| Formula | Space group | Case | Method | Theoretical band gap [eV] |
|---|---|---|---|---|
| Mo2Si4TiW | Pmm2 | - | HSE06 hybrid DFT | 0.00 |
| Cd2Zn2SeS3 | C2 | - | GLLB-SC | 2.44 |
| CsInO2 | R3m | - | HSE06 hybrid DFT | 3.61 |
| Al6CuPdSr2 | Amm2 | - | HSE06 hybrid DFT | 0.00 |
| CN4Nb4V | P-6m2 | - | r²SCAN-L | 0.00 |
| Ac4N2OSe2 | Cm | - | HSE06 hybrid DFT | 2.30 |
| GaGeIr2Sr2 | P4mm | - | PBEsol+SOC | 0.00 |
| InGa2P3 | Cmc21 | +2.4% biaxial strain in the (100) plane | HSE06 hybrid DFT | 1.68 |